rSCAN predicts that PtCu6Al (R-3m) (remark: doubtful: it includes the strain energy of another functional's geometry) has a formation energy per atom of -0.12 eV/atom.